Computed values

| compound | symmetry | functional | avg. 1NN shell distance (Sc site) [Å] |
|---|---|---|---|
| O2 S3 Sc2 Sr2 | C2/m | r²SCAN | 1.878 |
| Al1 Ge1 O8 Sc3 | Cm | r²SCAN | 2.051 |